DFT results

DFT (r2SCAN) gives the (101) surface of orthorhombic PtSi (space group Pnma) a surface energy per unit area of 1.39 J/m2.

DFT (r2SCAN) gives ordered Mg0.5Cd0.5O(110) (space group I-42d, #122) a surface energy per unit area of 1.21 J/m2.

DFT (PBEsol) predicts that CuSb(10-10) (space group P63/mmc, #194) has a surface energy per unit area of 0.63 J/m2.

DFT (r2SCAN) predicts that the (01-15) surface of SnNb2(CP3O12)(PO4)3 (space group R3) has a surface energy per unit area of 0.85 J/m2.

DFT (r2SCAN) predicts that the (121) surface of La16Si11Sb (space group P-4) has a surface energy per unit area of 0.96 J/m2.

r2SCAN+rVV10 predicts that AgAu7(110) (space group Fm-3m, #225) has a surface energy per unit area of 1.39 J/m2.

DFT (r2SCAN) predicts that the (221) surface of B2 AuZn (space group Pm-3m) has a surface energy per unit area of 0.94 J/m2.

DFT (r2SCAN) predicts that ZnAl2O4 spinel(100) (same facet, different termination) (remark: may be polar) has a surface energy per unit area of 2.29 J/m2.

DFT (r2SCAN) predicts that CaSc4Au5(110) (space group P4/mmm, #123) has a surface energy per unit area of 1.10 J/m2.

r2SCAN+rVV10 gives Rb2Pb2Te3(100) (space group I213, #199) (remark: may be polar) a surface energy per unit area of 0.40 J/m2.

DFT (r2SCAN) gives Ti7Ta8WC16(-311) (space group P-1, #2) a surface energy per unit area of 1.72 J/m2.

r2SCAN+rVV10 predicts that Mg2InSbN4(120) (space group Pmn21, #31) has a surface energy per unit area of 1.59 J/m2.